Computed values

Within HSE06 hybrid DFT, a bismuth substitutional on silicon (Bi_Si) in 3C-SiC is found to have a shortest Bi–C bond length, q = +1 of 2.13 angstrom and an off-center distance of the Bi dopant, charge state +1 of 0.00 angstrom.